Calculated properties

We ran r²SCAN+U on Ga8V7SbO24 in C2/m (remark: the magnetic order is undecided) and found that its net magnetic moment is 0.15 μB/atom.

We ran HSE06+D3 on platinum(IV) sulfide (PtS2) in P-3m1 and found that its net magnetic moment is 0.00 μB/atom.

When SrRh4Sb2 in P42/mnm is calculated with DFT (r2SCAN), the net magnetic moment is 0.00 μB/atom.

We ran hybrid DFT (HSE06) on AgMn16Cr7O32 in P-1 (remark: the magnetic order is undecided) and found that its net magnetic moment is 0.05 μB/atom.

When RuHg7As16 in P1 is calculated with r²SCAN+rVV10, the net magnetic moment is 0.00 μB/atom.

We ran DFT (r2SCAN) on ThSc2 in R-3m and found that its net magnetic moment is 0.00 μB/atom.

When zinc thioaluminate (ZnAl2S4) in I-4 is calculated with DFT (r2SCAN), the net magnetic moment is 0.00 μB/atom.

We ran DFT (r2SCAN) on Fe7Al3 in R-3m and found that its net magnetic moment is 1.71 μB/atom.

We ran r²SCAN+rVV10 on Cs3CoBr5 in I4/mcm (remark: the magnetic order is undecided) and found that its net magnetic moment is 0.33 μB/atom.

We ran DFT (PBEsol) on La23RhAl72 in P-6m2 and found that its net magnetic moment is 0.00 μB/atom.

When ZrTi2Te in Cmcm is calculated with DFT (r2SCAN), the net magnetic moment is 0.00 μB/atom.

We ran DFT (r2SCAN) on yttrium molybdate (Y2Mo3O12) in C2/c and found that its net magnetic moment is 0.00 μB/atom.

We ran r²SCAN+rVV10 on Na2ZrI6 in R-3 and found that its net magnetic moment is 0.00 μB/atom.

We ran DFT (r2SCAN) on Gd15Bi16InO48 in R3 (remark: the magnetic order is undecided) and found that its net magnetic moment is 0.09 μB/atom.

When wolframite-type MnMoO4 in P2/c is calculated with r²SCAN+U+rVV10, the net magnetic moment is 0.00 μB/atom.

When GaF3 in R-3c is calculated with r²SCAN+U, the net magnetic moment is 0.00 μB/atom.

When lanthanum iron garnet (La3Fe5O12) is calculated with DFT (r2SCAN), the net magnetic moment is 0.25 μB/atom.

We ran DFT (r2SCAN) on YAlC in Cmcm and found that its net magnetic moment is 0.00 μB/atom.

We ran DFT (r2SCAN) on Rb2NaYCl6 in Fm-3m and found that its net magnetic moment is 0.00 μB/atom.

When Th4AlGe in I422 is calculated with DFT (r2SCAN), the net magnetic moment is 0.00 μB/atom.

We ran r²SCAN+rVV10 on LiAsSe2 in Cc and found that its net magnetic moment is 0.00 μB/atom.

When praseodymium orthophosphate (PrPO4) in I41/amd is calculated with DFT (r2SCAN) (remark: 4f moments left out), the net magnetic moment is 0.00 μB/atom.

We ran DFT (r2SCAN) on Sm2Mo2C3 in C2/m (remark: 4f moments left out) and found that its net magnetic moment is 0.00 μB/atom.

We ran DFT (r2SCAN) on Y4PtCu3 in Pmm2 and found that its net magnetic moment is 0.00 μB/atom.

When Ca2Pd9As3 in C2/c is calculated with revTPSS, the net magnetic moment is 0.00 μB/atom.

When LaMo2O6 in P-31m is calculated with DFT (r2SCAN) (remark: the magnetic order is undecided), the net magnetic moment is 0.33 μB/atom.

We ran DFT (r2SCAN) on HfTaGe in Pnma and found that its net magnetic moment is 0.00 μB/atom.

We ran DFT (r2SCAN) on TiSn3O8 in Immm and found that its net magnetic moment is 0.00 μB/atom.

When Bi31MnO32Se16 in P4mm is calculated with DFT (r2SCAN) (remark: the magnetic order is undecided), the net magnetic moment is 0.05 μB/atom.

When CsPd2Sn in Pmmn is calculated with DFT (r2SCAN), the net magnetic moment is 0.00 μB/atom.

When Ce3GeO8 in I-42m is calculated with DFT (r2SCAN), the net magnetic moment is 0.00 μB/atom.

When Ni3RuGe4 in Pm is calculated with DFT (r2SCAN), the net magnetic moment is 0.00 μB/atom.